Formula  Symmetry  Case  Method  Remark  Result
rhombohedral MgZn₄SeTe₄  R3m  -  HSE06  without LO-TO splitting  ω_max(Γ) 293 1/cm
tetragonal Pd₅ZnP  P4/mmm  -  AM05  -  formation energy from the elements -0.52 eV per atom
CuAlSe2  P42/m  -  r2SCAN  -  minimum optical phonon frequency ω_min at the Γ point (imaginary modes negative) 48.62 1/cm
cubic HfPdCuIn  F4̄3m  -  PBEsol  -  minimum optical phonon frequency ω_min at the Γ point (imaginary modes negative) 114.5 1/cm
VRh3  Pm-3m  -  LDA  -  DOS within ~0.2 eV of EF 0.585 states/eV per atom; mean Fermi speed 4.945 10⁵ m/s
monoclinic ordered Rb₀.₇₅K₀.₂₅I₂  Cm  -  PBEsol  -  crystallographic density Dx 3.764 g/cc; nearest-neighbor distance averaged over all atoms 3.243 Å; lattice parameter a 20.49 Å; length of lattice vector b 6.666 Å; cell length c 9.462 Å; conventional unit cell angle β 116.5 degrees
rhombohedral WV₂C₂  R3̄m  constrained to the TiV₂C₂ lattice  HSE06  -  computed VBM–CBM gap 0.00 eV
tetragonal CeSnO₄  P4/mmm  1:1 superlattice  LDA  -  formation energy from the elements -2.75 eV per atom
monoclinic BaSr₄N₂Se₂  C2/m  -  HSE06  -  computed direct gap Eg,dir 1.762 eV; harmonic mean of the directional hole effective masses 1.427 m_0; Voigt–Reuss–Hill shear modulus 20.55 GPa; E_VRH 53.56 GPa; Poisson's ratio from the Hill-averaged bulk and shear moduli 0.303; speed of sound (longitudinal, polycrystalline) 3.999 km s⁻¹
tetragonal Ti₂NbFe₂Pd  I4/mmm  -  MACE-MPA-0 (machine-learned potential)  -  Voigt–Reuss–Hill shear modulus 56.58 GPa; E_VRH 151.8 GPa; highest Γ-point phonon frequency of the simulation cell 316.1 1/cm; excess enthalpy over a mechanical mixture of P4/mmm Ti₃Fe₂Pd and P4/mmm Nb₃Fe₂Pd -8.444 meV/atom; Poisson's ratio from the Hill-averaged bulk and shear moduli 0.341; speed of sound (longitudinal, polycrystalline) 5.466 km s⁻¹
Ti3RuZn4  P4/mmm  -  HSE06  -  formation energy from the elements -0.28 eV per atom
TeSe2  C2  -  LDA  doubtful: it relaxed to a cell whose proportions differ from the given one's by over 8%  minimum optical phonon frequency ω_min at the Γ point (imaginary modes negative) 83.07 1/cm
tetragonal Ti₂MoNi  P4/mmm  -  HSE03+SOC  -  minimum optical phonon frequency ω_min at the Γ point (imaginary modes negative) 94.44 1/cm
monoclinic Li₄AgAu₃Se₄  C2/m  -  PBEsol  -  ⟨dNN⟩ (Se site, 6-fold coordination) 2.538 Å
orthorhombic W₃Rh  Immm  -  r2SCAN+rVV10  doubtful: it includes the strain energy of another functional's geometry  formation energy from the elements 0.17 eV per atom
orthorhombic Hg₂ZnSeTe₂  Imm2  pressurized to 6 GPa  r2SCAN  without LO-TO splitting  ω_max(Γ) 217 1/cm
orthorhombic La₄RuZn  Cmmm  -  vdW-DF  -  computed VBM–CBM gap 0.00 eV
cubic RbMgCl₃  -  biaxial ε∥ = +0.5%, (110) plane  PET-OMAD-S+D3(BJ) (machine-learned potential)  without LO-TO splitting  ω_max(Γ) 307 1/cm
trigonal LaSn₂Ge₂  P3̄m1  -  LDA  -  formation energy from the elements -0.27 eV per atom
orthorhombic HfTiTa₆Si₄  Amm2  -  PBEsol  -  mean atomic volume 16.0 Å3/atom
tetragonal Ba₂RuSnO₆  P4/mmm  -  HSE06  doubtful  mean atomic volume 13.4 Å3/atom
BaTe  P63/mmc  -  PET-OMat-S (machine-learned potential)  -  mean κ_lat (T = 300 K) 2.747 W/(m·K); lattice thermal conductivity κ⊥ (normal to c) at 300 K 2.400 W/(m·K); phonon thermal conductivity along the c-axis at 300 K 3.442 W/(m·K); directionally averaged lattice thermal conductivity at 300 K without isotope scattering 2.784 W/(m·K)
tetragonal BeNaAgSiSe₄  I4̄  -  PBEsol  -  computed direct gap Eg,dir 1.540 eV
tetragonal HfTiSi  P4/nmm  +1.6% axial strain in the [110] direction  WC  -  DOS within ~0.2 eV of EF 0.834 states/eV per atom